Calculated properties

- IrTeSe4 in C2/m: r²SCAN+rVV10 unscreened Drude plasma energy 3.32 eV, smallest principal value of unscreened ħω_p 3.03 eV, lowest plasmon frequency 20.15 eV, solar energy absorption of an opaque layer 49 %, visible transmittance T_vis at a film thickness of 10 nm 20 %, width of the hyperbolic region 0.00 eV
- PtIn5 in P21/m: DFT-r2SCAN unscreened Drude plasma energy 5.65 eV, smallest principal value of unscreened ħω_p 4.93 eV, lowest plasmon frequency 11.85 eV, LSPR quality factor −ε′/ε″ (λ = 633 nm) 0.90, solar energy absorption of an opaque layer 22 %, visible transmittance T_vis at a film thickness of 10 nm 16 %